ordered Ta$_{0.5}$Nb$_{0.5}$C [R$\bar{3}$m], (10$\bar{1}$0) surface plane, 5.5 Å film; revPBE; theoretical energy band gap: 0.0 eV
theta-TaN [P$\bar{6}$m2]; DFT (r2SCAN); heat of formation: -1.4 eV/atom; vs expt.: TaN (hexagonal): formation enthalpy -251 kJ/mol (298 K)
CsAg3S2 [C2/m]; DFT-LDA (remark: doubtful: it includes the strain energy of another functional's geometry); heat of formation: -0.5 eV/atom
GaTeCl [Pnnm], 2D sheet, 2 layers; r2SCAN+D3(BJ); E$_{vac}$ − E$_{CBM}$: 4.2 eV
HfPtSSe$_3$ [Cm], 2D sheet, 4 layers; DFT (PBEsol) (remark: doubtful: the gap is so narrow that the bands may be inverted); CBM effective mass: 0.44 mₑ
MoSSe, 2D sheet; DFT (PBE); lattice constant a: 3.249 Å; height difference Δz between the highest and lowest atoms: 3.233 Å
Be$_2$Co$_4$GaGe (beryllium cobalt gallium germanide) [R$\bar{3}$m], (11$\bar{2}$0) surface plane, 7.7 Å film; DFT (PBEsol); surface formation energy: 2.4 J/m2
MgMnGe [P4/nmm], (001) surface, 6.4 Å film; SevenNet-0 (machine-learned potential); surface formation energy: 0.3 J/m2
WS$_2$ (tungsten sulfide) [P6$_3$/mmc], 2D sheet, 3 layers; DFT (PBEsol) (remark: doubtful: it includes the strain energy of another functional's geometry); cleaving energy: 0.0 J/m2
SnSi3O8 [C2], In substituting for Si (site 1 of 2), 1 in 6; DFT (PBEsol); lattice constant a: 7.433 Å; b lattice parameter: 7.384 Å; unit-cell parameter c: 7.330 Å; ⟨d⟩ from the doped site to its 4 NNs: 2.013 Å; ΔV/V (per-atom volumes): 7.304 %
HgZnSeTe [P3m1]; Stillinger-Weber (force field); isotropic shear modulus μ (Hill approximation): 20.72 GPa; E$_{Hill}$: 55.03 GPa; c$_{11}$: 78.53 GPa; c$_{12}$: 39.65 GPa; c$_{13}$: 38.25 GPa; c$_{33}$: 91.97 GPa
MnTiSb$_2$ (manganese titanium antimonide) [P$\bar{3}$m1]; DFT-LDA; electronic density of states near the Fermi level (within about 0.2 eV): 0.859 states/eV per atom; Fermi velocity averaged over the Fermi surface: 3.012 10⁵ m/s; near-E$_F$ spin polarization: 5.88 %; highest spin moment of any atom: 3.067 μ_B
TiCrC$_2$ (titanium chromium carbide) [R$\bar{3}$m], neutral missing titanium atom, 28-atom cell, from the pure elements; DFT (PBE) (remark: doubtful: it includes the strain energy of another functional's geometry); defect formation energy: 5.2 eV
Fe2PtPd [Pmmm]; EAM (force field); isotropic shear modulus μ (Hill approximation): 57.69 GPa; E$_{Hill}$: 157.0 GPa; Poisson's ratio (Voigt–Reuss–Hill average): 0.360; polycrystalline longitudinal sound velocity: 4.475 km s⁻¹; transverse wave speed c$_T$ in a polycrystalline solid: 2.091 km s⁻¹; Debye temperature from elastic wave velocities: 298.1 K
CrCo intermetallic [P4/mmm], (110) surface plane, 6.9 Å film; DFT (PBE) (remark: doubtful); electronic density of states near the Fermi level (within about 0.2 eV): 1.426 states/eV per atom
TaNb$_2$P$_3$ (tantalum niobium phosphide) [P$\bar{6}$m2], (11$\bar{2}$0) surface plane, 6.7 Å film; DFT (PBE); surface formation energy: 2.4 J/m2